Simulation summary

1. cleavage of the Ti–O bond by H₂SO₄ in water for the Ti(OH)₃-OTi(OH)₃ cluster model of TiO₂, 3 further explicit waters, etchant at 1 mol/L, its parts already together, a path on which the metal first binds the new group: B3LYP-D4/C-PCM (remark: this method missed its lab check; a lower path may exist; the metal has fewer neighbors than in many solids, so may react far more easily than its film; the metal may hold too few waters; ωB97M-V's barriers on metals are below measured ones; forms with a further bridge, which can be much lower, were left out) Gibbs free energy rise ΔG (25 °C, between the two barrier-defining points of ωB97M-V) 43.6 kJ/mol
2. Al–N bond cleavage by aqueous H₃PO₄ in [Al(OH)₃–NH₂]⁻ (a cluster model of AlN in alkaline solution), 3 further explicit waters, etchant at 1 mol/L, a path on which the metal first binds the new group: B3LYP-D4/C-PCM (remark: this method missed its lab check; the metal has fewer neighbors than in many solids, so may react far more easily than its film; the metal may hold too few waters; ωB97M-V's barriers on metals are below measured ones) Gibbs free energy rise ΔG (25 °C, between the two barrier-defining points of ωB97M-V) 21.5 kJ/mol
3. the aqueous cleavage of the Si-N bond of Si(NH2)2-NH in the ring Si(NH2)2NH(SiH2NH) (a cluster model of silicon nitride) by HF with H3O⁺, 3 further explicit waters, etchant at 1 mol/L, its parts already together, associative path: B3LYP-D4/C-PCM (remark: this method missed its lab check; ωB97M-V's Si-N barriers are far below those from measured etch rates) Gibbs free energy rise ΔG (25 °C, between the two barrier-defining points of ωB97M-V) 20.3 kJ/mol
4. aqueous cleavage of the Sn-O bond of Sn(OH)3-OZn(OH)(H2O)2 (a cluster model of an oxide of In, Ga, Zn or Sn, such as IGZO or ITO) by water, 3 further explicit waters, in pure water, hydrolysis: B3LYP-D4/C-PCM (remark: this method missed its lab check; the metal has fewer neighbors than in many solids, so may react far more easily than its film; the metal may hold too few waters; ωB97M-V's barriers on metals are below measured ones; forms with a further bridge, which can be much lower, were left out) Gibbs free energy rise ΔG (25 °C, between the two barrier-defining points of ωB97M-V) 40.3 kJ/mol
5. Ge-H scission by H2O (aq., Ge(SiH₃)₃-H cluster for SiGe), 3 further explicit waters, in pure water, direct path with no adduct: B3LYP-D4/C-PCM (remark: this method missed its lab check; ωB97M-V's barriers for Ge and SiGe are far above those from measured etch rates) Gibbs free energy rise ΔG (25 °C, between the two barrier-defining points of ωB97M-V) 199.3 kJ/mol
6. aqueous cleavage of the Zn-O bond of Zn(OH)(H2O)2-OZn(OH)(H2O)2 (a cluster model of an oxide of In, Ga, Zn or Sn, such as IGZO or ITO) by HO2⁻ (keeping its O-O bond), 3 further explicit waters, etchant at 1 mol/L, a path on which the metal first binds the new group: B3LYP-D4/C-PCM (remark: this method missed its lab check; the metal has fewer neighbors than in many solids, so may react far more easily than its film; the metal may hold too few waters; ωB97M-V's barriers on metals are below measured ones; forms with a further bridge, which can be much lower, were left out) Gibbs free energy rise ΔG (25 °C, between the two barrier-defining points of ωB97M-V) 25.9 kJ/mol
7. H₃PO₄-aided Si-N hydrolysis step in aqueous etching of hydrogen-rich nitride or polysilazane (cluster model SiH₃-NHSiH₃), 3 further explicit waters, etchant at 1 mol/L, associative path: B3LYP-D4/C-PCM (remark: this method missed its lab check; ωB97M-V's Si-N barriers are far below those from measured etch rates) Gibbs free energy rise ΔG (25 °C, between the two barrier-defining points of ωB97M-V) 50.9 kJ/mol